a-La2O3, Au interstitial, mean over sites by HSE06 (remark: this method missed its lab check; a learned potential made the glass) => E_vert(0→-1) referenced to the valence band maximum 3.56 eV, vertical defect level below Ec, charge state 0 to -1 1.17 eV, E_vert(-1→0) referenced to the valence band maximum 0.40 eV, vertical defect level below Ec, charge state -1 to 0 4.34 eV
a-SiN1.333, As substitutional on Si, mean over sites by HSE06 (remark: this method missed its lab check in oxides; a learned potential made the glass) => E_vert(0→+1) referenced to the valence band maximum 0.53 eV, vertical defect level below Ec, charge state 0 to +1 3.68 eV, E_vert(0→-1) referenced to the valence band maximum 3.18 eV, vertical defect level below Ec, charge state 0 to -1 1.03 eV, E_vert(-1→0) referenced to the valence band maximum 0.75 eV, vertical defect level below Ec, charge state -1 to 0 3.48 eV
amorphous Ta2O5, interstitial Zn, mean over sites by HSE06 (remark: this method missed its lab check; a learned potential made the glass) => E_vert(0→+1) referenced to the valence band maximum 2.03 eV, vertical defect level below Ec, charge state 0 to +1 2.85 eV
a-HfO2, Os substitutional on Hf, mean over sites by HSE06 (remark: this method missed its lab check; a learned potential made the glass) => E_vert(+2→+1) referenced to the valence band maximum 2.89 eV, vertical defect level below Ec, charge state +2 to +1 2.73 eV, E_vert(+1→+2) referenced to the valence band maximum 0.40 eV, vertical defect level below Ec, charge state +1 to +2 5.21 eV, E_vert(+1→0) referenced to the valence band maximum 3.67 eV, vertical defect level below Ec, charge state +1 to 0 1.95 eV